Q: What does r2SCAN give for Al$_3$Cu$_2$ (I4/mmm, #139)?
A: The average DOS within approximately ±0.2 eV of the Fermi level is 0.321 states/eV per atom.